Computed values

In₂Ga₂SSe₃ [P3m1, No. 156], Cd replacing Ga (next to 1 Ga and 3 Se), substitution level 1/8 / PBE+D3(BJ) / substitution energy 0.97 eV